r2SCAN+rVV10 run on ordered Rb1.5Na0.5TlCl3 in No. 12 finished: formation energy from the elements = -1.9 eV per atom
DFT-r2SCAN run on ZrInSn2 in P4/mmm finished: formation energy from the elements = -0.2 eV per atom
DFT-r2SCAN run on DyFe6Ga6 in No. 71 finished: formation energy from the elements = -0.3 eV per atom
DFT-r2SCAN run on FeSeS in No. 14 finished: formation energy from the elements = -0.4 eV per atom